- cubic diamond (C), substitutional Au atom, charge-state-specific ground-state geometry: HSE06 (remark: the spin is unsure) shift of the defect formation energy on -1.5% hydrostatic volume change, q = +1, Fermi level pinned at the valence band maximum 658 meV, shift of the defect formation energy on +1.5% hydrostatic volume change, q = +1, Fermi level pinned at the valence band maximum -640 meV, change in defect formation energy at -2% biaxial strain in the (001) plane, most favorable orientation, charge state +1, Fermi level at the VBM 1620 meV, change in defect formation energy at +2% biaxial strain in the (001) plane, most favorable orientation, charge state +1, Fermi level at the VBM -1394 meV, formation energy at -1% strain under [110] uniaxial stress relative to the unstrained crystal, charge state +1, energetically most favourable orientation, Fermi level at the valence band maximum 362 meV, formation energy at +1% strain under [110] uniaxial stress relative to the unstrained crystal, charge state +1, energetically most favourable orientation, Fermi level at the valence band maximum -361 meV
- amorphous Ga-Zn-O with Ga:Zn = 5:1, O atom (bonded to 3 Ga; 3.43 Å from the defect) at interstitial H (charge -1; as H on metal; nearest metals Ga at 1.6 Å, Ga at 2.4 Å, Ga at 2.9 Å, Ga at 3.0 Å and Zn at 3.1 Å): r2SCAN (remark: not checked against measurements; a learned potential made the glass; usually not the lowest form at this charge; without the cell's charged background, about 0.2 eV higher per unit of positive charge; with the core hole its sign may differ) O 1s binding energy shift in the initial-state approximation, relative to the O mean in the pristine film 0.73 eV, initial-state O 1s core-level shift (CLS) from the same atom's binding energy in the pristine structure -0.08 eV
- NbAl3 (space group I4/mmm), H at an interstitial site, lowest-energy site, H coordinated by 1 Nb and 4 Al, relative to gas-phase H2: r2SCAN (remark: not checked against measurements) heat of solution without zero-point correction 0.49 eV, ZPE-corrected solution energy 0.53 eV
- bare AlN(10-10), Al atom (bonded to 2 C and Cl, and to N of the surface) of intact adsorbed AlMe2Cl, coverage 1.08 per nm²: PBEsol ΔSCF on r2SCAN+rVV10 geometries (remark: its lab check passed, but had no case like this; its calibration, in a metal, may not carry over; at best metastable, as a reacted form is lower) Al 2p3/2 XPS binding energy referred to the vacuum level of the surface before adsorption and calibrated to a single measured peak 79.36 eV